Calculations on SnGeO₄ [No. 13] (ε_biax = -2% in the (001) plane) with SCAN yield an electron effective mass of 0.20 m0.